Calculated properties

1. HfMoCN(11$\bar{2}$0) slab (space group P3m1), film thickness 7.4 Å: LDA vacuum work function 3.90 eV
2. MgYTl(10$\bar{1}$0) slab (space group P$\bar{6}$2m), film thickness 19.6 Å: r²SCAN vacuum work function 3.50 eV
3. TaNi3 (space group Pmmn), (100) surface, 4.2 Å film: PBEsol vacuum work function 4.97 eV
4. Rh$_2$Sn(100) slab (space group Pnma), film thickness 5.5 Å: PBEsol vacuum work function 4.35 eV
5. HfZr2N3 (space group Immm), (001) surface, 14.4 Å film: vdW-DF-cx vacuum work function 2.34 eV
6. metallic rhodium, (111)-cut slab, thickness ≈ 11 Å, Co substituted for the outermost Rh: PBEsol vacuum work function 4.86 eV
7. ferrous sulfide, two-dimensional (2D) nanosheet: r²SCAN vacuum work function 4.93 eV
8. Ta$_3$CN$_2$(010) slab (space group Cm), film thickness 5.9 Å: PBEsol vacuum work function 4.42 eV